We ran r2SCAN+rVV10 on Cmcm LaRh(010) on R-3m NaHF2(01-12) (remark: this method failed a lab check: work of separation) and found that its W_sep is 0.40 J/m^2. When C(0001) [P63/mmc] grown on CuGaO2(01-12) [R-3m] is calculated with r2SCAN+rVV10 (remark: this method failed a lab check: work of separation), the W_sep is 0.41 J/m^2.